compound	case	method	remark	result
aluminum nitride	Ta_Al, charge state -1, total spin 3/2, point group approx. Cs	DD-PBE0 on HSE06 geometries	sensitive to the k-mesh	total spin-up minus spin-down population of the Al atoms 0.61 electrons; total spin-up minus spin-down population of the N atoms 0.75 electrons; total spin-up minus spin-down population of the Ta atoms 1.64 electrons
theta-aluminum oxide	Hf_Al–Si_Al center, defect charge -1, electron spin 1/2, sites Al (CN 4, ⟨Al–O⟩ = 1.77 Å) and Al (CN 6, ⟨Al–O⟩ = 1.93 Å), point symmetry close to Cs	r2SCAN on HSE06 geometries	-	total spin-up minus spin-down population of the Al atoms 0.35 electrons; total spin-up minus spin-down population of the Hf atoms 0.30 electrons; total spin-up minus spin-down population of the O atoms 0.33 electrons; total spin-up minus spin-down population of the Si atoms 0.01 electrons